DFT results

Task: estimate the DFT-HSE06 result for the (11-20) facet of AlBInP3 (space group P3m1) (slab thickness = 3.7 Å).
Answer: ionization potential 6.0 eV

Q: What does DFT-r2SCAN give for the (010) facet of AsNSr2Zn (space group P2_1/m) (slab thickness = 8.0 Å)?
A: The ionization potential is 3.6 eV.

Task: estimate the DFT-r2SCAN result for the (010) surface of AgInTe2 (space group Pna21) (4.5 Å film).
Answer: ionization potential 5.6 eV

Task: estimate the DFT-PBEsol result for the (001) facet of LaSe2 (space group P2_1/c) (slab thickness = 12.6 Å).
Answer: ionization potential 4.6 eV

Task: estimate the DFT-r2SCAN result for the (001) facet of BaHfSe3 (space group Cmcm) (slab thickness = 10.4 Å).
Answer: ionization potential 4.9 eV

Q: What does N12-SX give for a thin film exposing the (10-10) face of Cd2MgS3 (thickness ≈ 10 Å, indexed as {211} in the underlying cubic cell)?
A: The ionization potential is 5.5 eV.

Q: What does DFT (LDA) give for a 2D sheet of O3SnZr (space group R-3) (number of layers: 3)?
A: The ionization potential is 5.1 eV.

Task: estimate the BEEF-vdW result for the (10-10) facet of AgBiCa (space group P6_3mc) (slab thickness = 4.2 Å).
Answer: ionization potential 4.3 eV

Q: What does DFT-PBEsol give for the (100) surface of Ag2HgSiSe4 (space group I-42m) (11.7 Å film)?
A: The ionization potential is 5.9 eV.

Q: What does DFT-HSE06 give for the (11-20) surface of NaHgF3 (space group R3c) (5.9 Å film)?
A: The ionization potential is 8.3 eV.

Q: What does HSE03 give for the (11-20) facet of Ca2Cl2Te (space group P-3m1) (slab thickness = 9.0 Å)?
A: The ionization potential is 5.1 eV.

Task: estimate the DFT-HSE06 result for the (110) facet of SSnTe (space group Imma) (slab thickness = 11.1 Å).
Answer: ionization potential 5.9 eV

Q: What does DFT (LDA) give for a (001) film of PbF3 (about 9 Å thick, with Br for the outermost F)?
A: The ionization potential is 7.7 eV.

Q: What does WC give for the (110) surface of Na2AgCl3 (space group I4/mmm) (11.1 Å film)?
A: The ionization potential is 5.4 eV.

Q: What does optB88-vdW give for the (010) facet of CdSe2Te3Zn4 (space group Cm) (slab thickness = 4.2 Å)?
A: The ionization potential is 5.7 eV.

Task: estimate the HSE12s result for the (001) facet of CuO6Ta2 (space group P-1) (slab thickness = 17.8 Å) (remark: not the ground state).
Answer: ionization potential 6.9 eV

Task: estimate the DFT-r2SCAN result for the (100) surface of AgInS2 (space group Pmn21) (8.2 Å film).
Answer: ionization potential 6.0 eV

Task: estimate the DFT-HSE06 result for the (11-20) surface of OsTlO3 (space group R-3) (10.7 Å film).
Answer: ionization potential 4.3 eV

Task: estimate the HSEsol result for the (100) surface of GaAs (space group P42/mnm) (6.9 Å film).
Answer: ionization potential 5.6 eV
As measured, GaAs (F-43m) has an ionisation energy of 5.54 eV ((100) face, average over various surface reconstructions).

Q: What does DFT (LDA) give for the (010) facet of Cd4HgS4Te (space group Cm) (slab thickness = 6.3 Å)?
A: The ionization potential is 5.8 eV.

Q: What does DFT-r2SCAN give for the (100) facet of perovskite HfS3Sr (slab thickness = 10.6 Å)?
A: The ionization potential is 6.3 eV.

Q: What does PBEsol+D3(BJ) give for a 2D sheet of Ga2Se3 (space group C2/m) (number of layers: 2)?
A: The ionization potential is 5.2 eV.

Q: What does DFT-PBEsol give for the (11-20) facet of ordered Cd0.5Zn0.5Se (space group R3m) (slab thickness = 4.1 Å)?
A: The ionization potential is 5.8 eV.

Q: What does HISS give for the (010) surface of BaScAuSe3 (space group P21/m) (6.1 Å film)?
A: The ionization potential is 5.2 eV.

Q: What does GAM give for a 2D sheet of S2Sb6Se2Te5 (space group C2/m) (number of layers: 2)?
A: The ionization potential is 4.9 eV.

Q: What does DFT-PBEsol give for the (001) surface of CsGaSe2 (space group C2/c) (11.3 Å film)?
A: The ionization potential is 5.1 eV.

Task: estimate the DFT-HSE06 result for the (110) facet of GaMoO3 (space group C2/c) (slab thickness = 13.4 Å) (remark: not the ground state).
Answer: ionization potential 5.1 eV

Task: estimate the HSE12 result for the (100) surface of Ra2MgF6 (space group I4/mmm) (8.2 Å film).
Answer: ionization potential 9.0 eV

Task: estimate the DFT-PBEsol result for the (110) facet of BiNbO4 (space group Cmc2_1) (slab thickness = 3.8 Å).
Answer: ionization potential 6.9 eV

Q: What does DFT-PBEsol give for the (010) facet of ordered Mg0.5Hg0.5Se (space group Cm) (slab thickness = 8.6 Å)?
A: The ionization potential is 5.8 eV.

Q: What does rVV10 give for a 2D sheet of ordered InTe0.5Se0.5 (space group Cm) (number of layers: 2) (remark: doubtful)?
A: The ionization potential is 5.4 eV.

Q: What does DFT-HSE06 give for the (100) facet of As2CsNaPt (space group Cmcm) (slab thickness = 10.2 Å)?
A: The ionization potential is 2.5 eV.